1. iron diboride in Pnma, no. 62, temperature: 300: r2SCAN c-axis lattice thermal conductivity at 300 K from the Boltzmann transport equation with r2SCAN 51.65 W/mK